{"compound": "Ti2Br5F", "space_group": "Amm2", "method": "rVV10", "remark": "without LO-TO splitting", "highest-frequency Γ mode without LO–TO splitting [cm⁻¹]": 456}
{"compound": "C7H13Cl2N", "space_group": "P212121", "system": "at a pressure of 2 GPa", "method": "rVV10", "remark": "without LO-TO splitting", "highest-frequency Γ mode without LO–TO splitting [cm⁻¹]": 3073}
{"compound": "Li3BrI2", "space_group": "Imm2", "method": "DFT (LDA)", "remark": "without LO-TO splitting", "highest-frequency Γ mode without LO–TO splitting [cm⁻¹]": 366}
{"compound": "C19H15NO6S4", "space_group": "P-1", "system": "at a pressure of 0.5 GPa", "method": "r2SCAN+D3(BJ)", "remark": "doubtful: the cell isn't fully relaxed; without LO-TO splitting", "highest-frequency Γ mode without LO–TO splitting [cm⁻¹]": 3211}
{"compound": "Sc2SbS", "space_group": "R-3m", "method": "SevenNet-l3i5 (machine-learned potential)", "remark": "without LO-TO splitting", "highest-frequency Γ mode without LO–TO splitting [cm⁻¹]": 315}
{"compound": "Fe3Al2Sn", "space_group": "P-3m1", "method": "DFT-r2SCAN", "remark": "doubtful; without LO-TO splitting", "highest-frequency Γ mode without LO–TO splitting [cm⁻¹]": 304}
{"compound": "TaTcIrGa", "space_group": "P42/mmc", "method": "PET-OMAD-S (machine-learned potential)", "remark": "without LO-TO splitting", "highest-frequency Γ mode without LO–TO splitting [cm⁻¹]": 239}
{"compound": "VRuMn2", "space_group": "P4/mmm", "method": "PET-OMat-S (machine-learned potential)", "remark": "not the ground state; without LO-TO splitting", "highest-frequency Γ mode without LO–TO splitting [cm⁻¹]": 290}
{"compound": "Mo3Pt2NiSi3", "space_group": "P3m1", "method": "DFT-PBEsol", "remark": "without LO-TO splitting", "highest-frequency Γ mode without LO–TO splitting [cm⁻¹]": 358}
{"compound": "Ti2Ni4CdGa", "space_group": "P4/mmm", "method": "DFT-PBEsol", "remark": "without LO-TO splitting", "highest-frequency Γ mode without LO–TO splitting [cm⁻¹]": 281}
{"compound": "Hf4AuCuC2", "space_group": "P-6m2", "method": "MACE-MPA-0 (machine-learned potential)", "remark": "without LO-TO splitting", "highest-frequency Γ mode without LO–TO splitting [cm⁻¹]": 397}
{"compound": "CB4Cl6O", "space_group": "R3m", "method": "HSE06+D3", "remark": "without LO-TO splitting", "highest-frequency Γ mode without LO–TO splitting [cm⁻¹]": 2250}